First-principles data

With hybrid DFT (HSE06), we obtain for SrPd4Ag in F-43m a heat of formation of -0.42 eV/atom.